First-principles data

hydroxylated (-111) surface of monoclinic ZrO<sub>2</sub> with 4.5 bridging OH groups per nm², Zr atom (bonded to 4 N, and to 2 O of the surface) of intact adsorbed Zr(NMe2)4, coverage 0.75 per nm²
functional: r²SCAN ΔSCF on r²SCAN+rVV10 geometries
remark: not checked against measurements; a bond of the surface opens; less sure for a transition metal in a compound
core-level Zr 3d5/2 binding-energy shift relative to Zr bonded to 4 N in gaseous Zr(NMe2)4: 0.35 eV
initial-state part of the Zr 3d5/2 shift (relative to Zr bonded to 4 N in gaseous Zr(NMe2)4): 1.39 eV
final-state (screening) part of the Zr 3d5/2 shift (relative to Zr bonded to 4 N in gaseous Zr(NMe2)4): -1.04 eV